Calculated properties

1. PbO, isolated sheet: DFT (PBE) mean nearest-neighbour distance 2.344 angstrom, thickness between the outermost atoms 2.397 angstrom
2. SnSi3 (Fmm2), +1.5% biaxial strain in the (010) plane, other dimensions held: DFT (PBEsol) mean nearest-neighbour distance 2.437 angstrom, smallest first-neighbour distance of tin 2.578 angstrom, largest Sn–ligand distance in the first coordination shell 2.642 angstrom
3. SbAsP2 (P1, No. 1), [010], [100] shear strain component = +2.25%: PBE+D3(BJ) mean nearest-neighbour distance 2.423 angstrom, smallest first-neighbour distance of antimony 2.569 angstrom, largest Sb–ligand distance in the first coordination shell 2.603 angstrom
4. ordered ZnSe0.8Te0.2 (I-4m2, No. 119), [110], [001] shear strain component = +4.5%: DFT (r2SCAN) mean nearest-neighbour distance 2.469 angstrom, smallest first-neighbour distance of zinc 2.453 angstrom, largest Zn–ligand distance in the first coordination shell 2.616 angstrom
5. WTaS3Se (P3m1, No. 156), in the WReS3Se lattice: PBE+D3(BJ) mean nearest-neighbour distance 2.447 angstrom, avg. NN distance at the Ta site (6 neighbors) 2.446 angstrom
6. Sc2In2Al3N7 (R3m, No. 160), +3% (0001) biaxial strain, out-of-plane dimension fixed: DFT (PBEsol) mean nearest-neighbour distance 2.194 angstrom, smallest first-neighbour distance of aluminum 2.136 angstrom, largest Al–ligand distance in the first coordination shell 2.172 angstrom
7. MoS2, isolated sheet, isotropic in-plane strain of +1.6%: DFT (PBEsol) mean nearest-neighbour distance 2.402 angstrom, thickness between the outermost atoms 3.085 angstrom, smallest first-neighbour distance of molybdenum 2.402 angstrom, largest Mo–ligand distance in the first coordination shell 2.402 angstrom
8. YLuSbBi (R3m, No. 160), in the YLuAsBi lattice: DFT (PBE) mean nearest-neighbour distance 2.984 angstrom, avg. NN distance at the Sb site (6 neighbors) 2.981 angstrom
9. ZrPtSe2Te2, isolated sheet, isotropic in-plane strain of -1.5%: DFT (r2SCAN) mean nearest-neighbour distance 2.614 angstrom, thickness between the outermost atoms 3.472 angstrom, smallest first-neighbour distance of selenium 2.545 angstrom, largest Se–ligand distance in the first coordination shell 2.662 angstrom
10. ordered Zr0.25Ti0.75O2 (Cmmm, No. 65), [100], [010] shear strain component = +4.5%: DFT-LDA mean nearest-neighbour distance 1.946 angstrom, smallest first-neighbour distance of oxygen 1.918 angstrom, largest O–ligand distance in the first coordination shell 2.061 angstrom
11. AgGaS2 (I-42d, No. 122), in the AgGaSe2 lattice: DFT (PBEsol) mean nearest-neighbour distance 2.450 angstrom, avg. NN distance at the S site (4 neighbors) 2.517 angstrom
12. ZrTaSi4 (F222, No. 22), uniaxial strain ∥ [001]: +3%, transverse dimensions constant: DFT (PBEsol) mean nearest-neighbour distance 2.636 angstrom, smallest first-neighbour distance of zirconium 2.690 angstrom, largest Zr–ligand distance in the first coordination shell 3.326 angstrom
13. InPO4 (P3121), on the lattice of InAsO4: DFT (PBEsol) mean nearest-neighbour distance 1.630 angstrom, avg. NN distance at the P site (4 neighbors) 1.549 angstrom
14. ScSbSeSTe, isolated sheet, isotropic in-plane strain of -1%: DFT (PBE) mean nearest-neighbour distance 2.699 angstrom, thickness between the outermost atoms 6.918 angstrom, smallest first-neighbour distance of selenium 2.637 angstrom, largest Se–ligand distance in the first coordination shell 2.808 angstrom
15. PdSi (Cmmm, No. 65), in the TiSi lattice: DFT-LDA mean nearest-neighbour distance 2.598 angstrom, avg. NN distance at the Pd site (12 neighbors) 2.701 angstrom
16. Hf2VN3 (P-3m1, No. 164), +2.4% (11-20) biaxial strain, out-of-plane dimension fixed: DFT (r2SCAN) mean nearest-neighbour distance 2.186 angstrom, smallest first-neighbour distance of vanadium 2.035 angstrom, largest V–ligand distance in the first coordination shell 2.420 angstrom
17. Ti3O5 (C2/m), +1% biaxial strain in the (100) plane, other dimensions held: DFT (r2SCAN) mean nearest-neighbour distance 1.956 angstrom, smallest first-neighbour distance of oxygen 1.892 angstrom, largest O–ligand distance in the first coordination shell 2.180 angstrom
18. ZrPtS4 (C2/m, No. 12), +1.5% (100) biaxial strain, out-of-plane dimension fixed: PBE+D3(BJ) mean nearest-neighbour distance 2.455 angstrom, smallest first-neighbour distance of sulfur 2.432 angstrom, largest S–ligand distance in the first coordination shell 2.576 angstrom
19. LiAg (Pm-3m), on the lattice of MgAg: DFT (PBE) mean nearest-neighbour distance 2.887 angstrom, avg. NN distance at the Li site (8 neighbors) 2.887 angstrom
20. Sn2Ge3Si3 (Cm), +1% uniaxial strain along [100], other dimensions held: DFT (PBE) mean nearest-neighbour distance 2.491 angstrom, smallest first-neighbour distance of germanium 2.399 angstrom, largest Ge–ligand distance in the first coordination shell 2.682 angstrom
21. Al5InN6 (P-3m1, No. 164), [1-100], [0001] shear strain component = +5.4%: DFT-LDA mean nearest-neighbour distance 2.016 angstrom, smallest first-neighbour distance of nitrogen 1.986 angstrom, largest N–ligand distance in the first coordination shell 2.313 angstrom
22. W3CP2 (R32, No. 155), in the Ta3CP2 lattice: DFT (PBEsol) mean nearest-neighbour distance 2.406 angstrom, avg. NN distance at the W site (6 neighbors) 2.442 angstrom
23. Sn3SSe2 (Cmmm, No. 65), [100], [001] shear strain component = +2.4%: DFT (PBEsol) mean nearest-neighbour distance 2.919 angstrom, smallest first-neighbour distance of selenium 2.938 angstrom, largest Se–ligand distance in the first coordination shell 3.023 angstrom
24. NbW3C4 (Imm2, No. 44), +3% (100) biaxial strain, out-of-plane dimension fixed: DFT (PBE) mean nearest-neighbour distance 2.251 angstrom, smallest first-neighbour distance of carbon 2.234 angstrom, largest C–ligand distance in the first coordination shell 2.312 angstrom